Simulation summary

crystal; symmetry; theory; E_form [eV per atom]
Lu2TiWO8; P2; r2SCANh; -3.31
ZnSn(BO3)2; R-3; HSE06; -2.08
Na2CuMgF6; No. 14; r2SCAN; -2.90
BiZnF6; R-3; PBEsol; -2.13